Compound, System, Method, Remark, (+1/-1) level's depth below the conduction band minimum [eV], "Trap depth below E_C of the (+1/-1) level, after any downhill migration hop in each charge state [eV]"
interstitial H in amorphous InGaZnO4 (cooled at 3 K/ps), mean over sites, HSE06, "a learned potential made the glass; not checked against measurements; the RPA puts such levels lower in energy; some of its traps are shallow in r2SCAN, and may ionise in a larger cell", -0.78, -0.77